Computed values

TiNb2Ru3 (space group P-3m1), (10-10) slab, 3.8 Å thin film by r²SCAN -> E_vac − EF 3.9 eV
Pt2Pd5 (space group C2/m), (001) slab, 18.2 Å thin film by HSE06 -> E_vac − EF 4.8 eV
V2Nb2C3Si (space group P3m1) by PET-OMat-S (machine-learned potential) -> incompressibility 229 GPa
NbVMn2, (110)-oriented film, thickness ≈ 10 Å, Re substituted for the outermost Mn by PBEsol -> computed Eg 0.0 eV
NaYCo4O8 (space group F-43m), neutral yttrium antisite on the cobalt site, periodic cell with 28 atoms by HSEsol (remark: doubtful: a reported test of magnetic order or of stability may not show what is said of it) -> computed E_gap (HOMO-LUMO) 3.021 eV
KSe (space group P-62m), neutral K interstitial, 36-atom cell by PBEsol (remark: doubtful: the moment doesn't fit the electron count, so bands are partly filled on this k-mesh) -> total magnetic moment per cell 0.746 μ_B, largest local spin magnetic moment μ_spin 0.041 μ_B
Ag2AlGaSSe3 (space group P1) by mBJ -> electron effective mass 0.22 m_0
Mo2RuCu (space group P4mm), (110) slab, 4.5 Å thin film by optB88-vdW (remark: doubtful) -> N(E) within ~0.2 eV of EF 0.871 states/eV per atom
Ti5AuIn4 (space group P4/mmm), (110) slab, 8.3 Å thin film by HSE06 -> E_vac − EF 4.2 eV
copper molybdate (space group Cmcm), (110) slab, 14.4 Å thin film by r²SCAN -> specific surface energy 2.1 J m⁻²
Co3Ni (space group I4/mmm) by PBEsol -> min. optical phonon freq. at Γ (imag. as negative) 209.9 cm^-1
Ti2NbRu6Al3 (space group P-3m1), (10-10) slab, 11.1 Å thin film by PBEsol -> E_vac − EF 4.3 eV